Simulation summary

We ran the Wannier-Mott model (on r2SCAN's masses and permittivity) on GaAlP2 (I-42d) (remark: by the Wannier-Mott model) and found that its calculated binding energy of the exciton that the optical gap counts is 0.03 eV.